Simulation summary

r²SCAN predicts that tetragonal CaCoIrP2 [I-4m2] has a principal component of the electric field gradient at the iridium site of 0.61 ×10²¹ V/m², an asymmetry parameter of the electric field gradient at Ir of 0.35, a magnitude of the Ir quadrupole coupling constant of 12.0 MHz and a highest Ir NQR frequency of 6.14 MHz.